First-principles data

## ordered Sc₀.₁₂₅Ga₀.₈₇₅N (space group #8)
DFT (r2SCAN) results
pressure coefficient of the highest-frequency mode: 3.9 cm-1/GPa
Grüneisen parameter γ_i of the highest-wavenumber mode: 1.03
minimum mode Grüneisen parameter for frequencies at or above 50 cm-1: -0.5
bulk modulus (K): 187 GPa

## BaCaSi (space group #129), absolute temperature 300 K
DFT (r2SCAN) results
percentage ratio of third-order to harmonic forces under classical thermal sampling: 18
four-phonon percentage of the total scattering rate of heat-carrying phonons: 17
percentage contribution of tunneling to thermal conductivity: 3

## C14 CaMg₂
DFT (r2SCAN) results
phonon free energy F_ph(50 K): 29 meV per atom
phonon free energy F_ph(100 K): 26 meV per atom
phonon free energy F_ph(200 K): 7 meV per atom
phonon free energy F_ph(298 K): -22 meV per atom
phonon free energy F_ph(600 K): -156 meV per atom
phonon free energy F_ph(1000 K): -393 meV per atom

## La₂MoO₆ (space group #142), absolute temperature 300 K
DFT (r2SCAN) results
percentage ratio of third-order to harmonic forces under classical thermal sampling: 14
four-phonon percentage of the total scattering rate of heat-carrying phonons: 6
percentage contribution of tunneling to thermal conductivity: 18

## Nd₃AgSiSe₇ (space group #173), absolute temperature 600 K
r2SCAN+rVV10 results
percentage ratio of third-order to harmonic forces under classical thermal sampling: 24
four-phonon percentage of the total scattering rate of heat-carrying phonons: 12
percentage contribution of tunneling to thermal conductivity: 25

## CrTaO4 (space group I41md)
r2SCAN+U results
remark: without LO-TO splitting
highest-frequency Γ mode without LO–TO splitting: 858 cm^-1

## ZrGe₂O₆ (space group #15)
DFT (r2SCAN) results
specific isochoric heat capacity c_v at T = 298 K: 0.486 J/(g K)

## Cu₂GeO₃ (space group #9)
DFT (r2SCAN) results
largest squared electromechanical coupling factor for thickness-shear vibration: 5.4 %
largest thin-film piezoelectric coefficient e_31,f: 0.59 C/m²
energy harvesting figure of merit in the optimum orientation: 3.5 GPa

## defect chalcopyrite HgGa2Se4 (space group I-4)
HSE06+SOC results
intrinsic carrier density at 900 K: 4e+14 cm⁻³

## Cs₅Nb₂S₄Cl₉ (space group #71), hole transport
HSE06+SOC results
Seebeck coefficient (1e+18 cm⁻³ doping, 900 K): 698 uV/K
Seebeck coefficient (1e+19 cm⁻³ doping, 900 K): 500 uV/K
Seebeck coefficient (1e+20 cm⁻³ doping, 900 K): 299 uV/K
Seebeck coefficient (1e+21 cm⁻³ doping, 900 K): 76 uV/K

## La3Te4 (space group I-43d)
DFT (r2SCAN) results
intraband plasma frequency Ω_p: 2.0 eV
r.m.s. band velocity at the Fermi level: 0.22 ×10⁶ m/s
ħω_ln: 8.4 meV
α²F(ω)/ω-weighted RMS phonon energy: 9.5 meV
λ⟨ω²⟩: 80 meV²
median phonon energy weighted by α²F(ω)/ω: 7.9 meV

## silver jarosite (AgFe₃(SO₄)₂(OH)₆)
r2SCAN+U and HSE06 results
static dielectric constant ε_0: 10

## Sr₂ScWO₆ (space group #148)
r2SCAN+U results
hull distance: 0.0 meV per atom
density ρ: 6.42 g cm⁻³

## Cu₃TaTeSe₃ (space group #160), absolute temperature 300 K
DFT (r2SCAN) results
κ_ph ∥ a: 4.3 W/m-K
κ_L,b: 4.3 W/m-K
LTC along the c-axis: 4.7 W/m-K

## molybdomenite (lead selenite)
r2SCAN+rVV10 results
average on-site IFC (Pb): 75 N/m
average on-site IFC (Se): 552 N/m
average on-site IFC (O): 197 N/m

## inverse spinel nickel indium sulfide (space group #74), absolute temperature 300 K
DFT (r2SCAN) results
median mean free path of heat-carrying phonons: 170 nm
thermal-conductivity-weighted median phonon group velocity: 2.9 km s⁻¹
median lifetime of heat-carrying phonons: 47 ps